Simulation summary

crystal & symmetry & case & method & remark & result \\
\hline
isolated neutral Si–W atom pair & - & lowest electronic state found, head-on collision, vs. center-of-mass energy & scalar-relativistic PBE0 & not checked against measurements; lacks spin-orbit coupling, which matters here & distance of closest approach at 1 eV 1.760 Å; distance of closest approach at 3 eV 1.680 Å; distance of closest approach at 10 eV 1.516 Å; distance of closest approach at 30 eV 1.301 Å; distance of closest approach at 100 eV 1.036 Å \\
Zr₅ZnSn₃ & P6₃/mcm & cell and coordinates from the r²SCAN meta-GGA & LAK & - & Sharvin conductance per unit area through the (0001) plane 0.510 ×10¹⁵ S/m²; Sharvin conductance per unit area through the (10-10) plane 0.222 ×10¹⁵ S/m²; Sharvin conductance per unit area through the (11-20) plane 0.225 ×10¹⁵ S/m²; Sharvin conductance per unit area through the (10-11) plane 0.438 ×10¹⁵ S/m² \\
amorphous indium gallium zinc oxide with an atomic ratio of In:Ga:Zn = 1:3:2 & - & O atom (bonded to 1 Ga and 3 Zn at 1.82 to 2.02 Å), no defects, quench #2 & HSE06 on r2SCAN geometries & such values missed their lab check; a learned potential made the glass & ¹⁷O C_Q -2.96 MHz \\
antipolar orthorhombic (Pbca) ZrO2 with Mg on 3.12% of the cation sites and compensating vacancies on 1.56% of the O sites & - & clamped to the polar phase's (001) plane at -2% biaxial strain, in its own lowest orientation, one quasi-random Zr31MgO63 cell & DFT (LDA) & not checked against measurements & pseudocubic lattice parameter, shortest axis 4.914 Å; second-longest pseudocubic lattice parameter 5.099 Å; length of the longest pseudocubic cell edge 5.213 Å \\